Formula  Symmetry  Case  Theory  Remark  Result  lab value
HfAs(010) surface  Cmcm  -  r2SCAN  on (010), next to Hf, at a higher saddle than the lowest, with the bond at 1.28 Å  transition-state energy for splitting CO in r2SCAN -0.979 eV  -
BaWN3  P21/c  -  r2SCAN  -  formation energy -0.79 eV per atom  -
AgCdInSe3  Cm  -  a fit to the RPA's screening (on r2SCAN's bands)  -  inverse range of the screening 1.16 Å⁻¹  -
Pt3Sn2Sb4  Pm  interstitial phosphorus atom (P_i)  r2SCAN  -  binding energy of one added P atom -1.40 eV; volume that one added P atom takes up 14.2 Å³; change of the cell's net moment with one P atom added 0.00 μB  -
NiIn2O4  Imma  -  HSE06  -  largest atomic moment 1.72 μB; magnetisation 0.00 T; lead of parallel spins over the best other order -4 meV per magnetic atom  -
MgHfN2  I41/amd  -  HSE06  -  calculated least direct gap 1.79 eV; density 8.59 g/cm³; energy above competing phases -148 meV/atom  -
brownmillerite Ba2In2O5  -  -  r2SCAN+rVV10  -  density 6.40 g/cm³; energy above competing phases 10 meV/atom; cohesive energy 5.04 eV/atom  -
orthorhombic GdScO3  -  -  HSE06  -  calculated least direct gap 6.19 eV; calculated band gap with spin-orbit coupling 6.16 eV  -
TlSb  P63mc  -  HSE06  -  calculated band gap 0.00 eV  -
orthorhombic MnCoSi  Pnma  -  r2SCAN  -  density 6.54 g/cm³; energy above competing phases -12 meV/atom; cohesive energy 4.66 eV/atom; states at Fermi level 0.20 per eV per atom  -
YCu9Sn2(001) surface  P4/mbm  -  RPBE  -  adsorption energy of O by RPBE -0.14 eV; adsorption energy of CO by RPBE -0.90 eV; adsorption energy of O less that of CO by RPBE 0.76 eV  -
δ-YH2  Fm-3m  -  r2SCAN+rVV10  -  formation energy -0.82 eV per atom  formation enthalpy = -221.8 kJ/mol (cubic, 298 K)